Simulation summary

According to r2SCAN meta-GGA, Mo2Zn3N4 in R-3m has a ΔE_f of -0.34 eV per atom.